amorphous InGaZnO4 (cooled at 270 K/ps), O atom (bonded to 3 In and 1 Ga at 1.82 to 2.56 Å), defect-free, quenched sample 3
functional: DFT (r2SCAN)
remark: such values missed their lab check; a learned potential made the glass
C_Q (e²qQ/h) of ¹⁷O: -4.64 MHz
asymmetry parameter η of the electric field gradient tensor: 0.66